Calculated properties

BAlN₂ (space group P4̄m2) was studied in DFT-PBE, where its elastic constant C33 equals 502.0 GPa and its elastic constant C44 equals 210.1 GPa. Within AM05, HfSF₂ (space group P4/mmm) is found to have an elastic constant C33 of 352.0 GPa, an elastic constant C44 of 25.67 GPa, a Poisson's ratio (Hill average) of 0.295, a longitudinal speed of sound in a polycrystal of 5.809 km/s, a transverse speed of sound in a polycrystal of 3.131 km/s and an elastic Debye temperature of 380.3 K. wurtzite CdTe (space group P63mc) (started as wurtzite) was studied in DFT-PBEsol, where its elastic constant C33 equals 70.03 GPa, its elastic constant C44 equals 11.64 GPa, its Poisson's ratio (Hill average) equals 0.350, its longitudinal speed of sound in a polycrystal equals 3.202 km/s, its transverse speed of sound in a polycrystal equals 1.537 km/s and its elastic Debye temperature equals 158.4 K. Experiment gives CdTe (F-43m) a Debye temperature of 162 K. Experiment gives CdTe (zincblende, F-43m) a Poisson's ratio of 0.41, a longitudinal speed of sound of 3.4 km/s (300 K) and a transverse speed of sound of 1.7 km/s (300 K). Within DFT (LDA), Al₃P₂As (space group P3m1) is found to have an elastic constant C33 of 165.3 GPa and an elastic constant C44 of 41.39 GPa. wurtzite CdSe (space group P63mc) was studied in DFT-r2SCAN, where its elastic constant C33 equals 81.47 GPa, its elastic constant C44 equals 12.86 GPa, its Poisson's ratio (Hill average) equals 0.368, its longitudinal speed of sound in a polycrystal equals 3.597 km/s, its transverse speed of sound in a polycrystal equals 1.644 km/s and its elastic Debye temperature equals 179.8 K. In experiments on it, the C33 is 84.51 GPa (single crystal, 298 K), the C44 is 13.15 GPa (single crystal, 298 K), the Poisson's ratio is 0.37, the longitudinal speed of sound is 3.86 km/s (300 K), the transverse speed of sound is 1540 m/s (hexagonal, class 6mm, piezoelectrically stiffened shear mode v4D) and the Debye temperature is 181 K. Cd₂SeTe (space group R3m) was studied in DFT-PBEsol, where its elastic constant C33 equals 73.89 GPa, its elastic constant C44 equals 12.47 GPa, its Poisson's ratio (Hill average) equals 0.357, its longitudinal speed of sound in a polycrystal equals 3.374 km/s, its transverse speed of sound in a polycrystal equals 1.591 km/s and its elastic Debye temperature equals 169.4 K. InAlN₂ (space group R3̄m) was studied in DFT-PBEsol, where its elastic constant C33 equals 469.2 GPa, its elastic constant C44 equals 121.4 GPa, its Poisson's ratio (Hill average) equals 0.241, its longitudinal speed of sound in a polycrystal equals 7.635 km/s, its transverse speed of sound in a polycrystal equals 4.462 km/s and its elastic Debye temperature equals 674.5 K. RuNi₂Al₆ (space group P3̄m1) was studied in DFT (LDA), where its elastic constant C33 equals 189.5 GPa, its elastic constant C44 equals 50.01 GPa, its Poisson's ratio (Hill average) equals 0.325, its longitudinal speed of sound in a polycrystal equals 6.405 km/s, its transverse speed of sound in a polycrystal equals 3.263 km/s and its elastic Debye temperature equals 440.2 K. Within DFT-PBE, NaCuF₂ (space group P4/mmm) is found to have an elastic constant C33 of 97.13 GPa and an elastic constant C44 of 20.22 GPa. Within DFT-r2SCAN, anti-K2NiF4-type Ca₄Bi₂O is found to have an elastic constant C33 of 87.27 GPa, an elastic constant C44 of 28.41 GPa, a Poisson's ratio (Hill average) of 0.222, a longitudinal speed of sound in a polycrystal of 4.226 km/s, a transverse speed of sound in a polycrystal of 2.526 km/s and an elastic Debye temperature of 278.9 K. Within DFT-PBE, ScInN₂ (space group P4/mmm) is found to have an elastic constant C33 of 275.9 GPa and an elastic constant C44 of 125.7 GPa. Within DFT (LDA), B3PAsSb (space group P3m1) is found to have an elastic constant C33 of 337.3 GPa, an elastic constant C44 of 105.1 GPa, a Poisson's ratio (Hill average) of 0.169, a Vickers hardness (empirical estimate) of 17.68 GPa, a longitudinal speed of sound in a polycrystal of 7.586 km/s and a transverse speed of sound in a polycrystal of 4.789 km/s.